First-principles data

Task: estimate the ωB97X-D3(BJ) result for the reactant complex of the gas-phase protolysis ScCp3 + N2H4 → Sc(NH2NH)Cp2 + CpH (singlet).
Answer: Sc-C distance (bond that the reaction breaks) 2.43 Å, Sc-C Mayer bond order (bond that the reaction breaks) 0.80, H-N distance (bond that the reaction breaks) 1.03 Å, H-N Mayer bond order (bond that the reaction breaks) 0.89, Sc-N distance (bond that the reaction forms) 2.30 Å and Sc-N Mayer bond order (bond that the reaction forms) 0.55

Task: estimate the ωB97X-D3(BJ) result for the transition state of the gas-phase protolysis ScCp2Cl + N2H4 → Sc(NH2NH)CpCl + CpH (singlet path).
Answer: Sc-C distance (breaking bond) 2.54 Å, Sc-C Mayer bond order (breaking bond) 0.60, H-N distance (breaking bond) 1.45 Å, H-N Mayer bond order (breaking bond) 0.26, Sc-N distance (forming bond) 2.11 Å and Sc-N Mayer bond order (forming bond) 1.08